crystal; theory; distance to the nearest Au atom (at its lowest site) [Å]; height above the clean surface's outermost atom (at its lowest site) [Å]; Bader charge (at its lowest site) [e]; magnitude of its Hirshfeld spin moment (at its lowest site) [μB]; energy in the hcp hollow less that in the fcc hollow [eV]
individual Re atom on the (111) surface of Au; r2SCAN+rVV10; 2.61; 1.86; 0.53; 4.00; 0.045